Task: estimate the PBE result for SrCu2SnSe4 (space group Ama2).
Answer: lattice parameter along the a axis 11.12 Å, cell parameter along the b axis 10.93 Å, c-axis lattice parameter 6.791 Å, density 5.226 g/cm³ and average nearest-neighbour interatomic distance 2.574 Å

Q: What does rev-vdW-DF2 give for Ge2BiSbSe5 (space group R3m) (+0.5% biaxial strain parallel to (0001))?
A: The lattice parameter along the a axis is 4.034 Å, the c-axis lattice parameter is 50.59 Å, the density is 6.085 g/cm³, the average nearest-neighbour interatomic distance is 2.773 Å, the minimum first-shell coordination distance d_min of Sb is 2.835 Å and the longest Sb–X distance (X = first-shell neighbor) is 2.968 Å.

Task: estimate the PBE result for ordered PdSe0.5Te0.5 (space group P-6m2) (-1% biaxial strain parallel to (11-20)).
Answer: lattice parameter along the a axis 4.046 Å, c-axis lattice parameter 5.668 Å, density 8.562 g/cm³, average nearest-neighbour interatomic distance 2.715 Å, minimum first-shell coordination distance d_min of Pd 2.707 Å and longest Pd–X distance (X = first-shell neighbor) 2.875 Å

Q: What does r2SCAN give for ordered PdSi0.25Ge0.75 (space group P21/m) (pressure: 3 GPa)?
A: The lattice parameter along the a axis is 5.706 Å, the cell parameter along the b axis is 3.489 Å, the c-axis lattice parameter is 12.44 Å, the density is 9.004 g/cm³, the average nearest-neighbour interatomic distance is 2.470 Å and the minimum first-shell coordination distance d_min of Si is 2.418 Å.